Computed values

titanium niobium sulfide (TiNb4S8) (P63/mmc) by r²SCAN => states at the Fermi level per eV per atom of its element (Ti 3d) 1.56, states at the Fermi level per eV per atom of its element (Nb 4d) 0.21, states at the Fermi level per eV per atom of its element (S 3p) 0.047
calcium ruthenium arsenide (CaRu2As2) (I4/mmm) by r²SCAN => states at the Fermi level per eV per atom of its element (Ca 3d) 0.13, states at the Fermi level per eV per atom of its element (Ru 4d) 0.36, states at the Fermi level per eV per atom of its element (As 4s) 0.032, states at the Fermi level per eV per atom of its element (As 4p) 0.13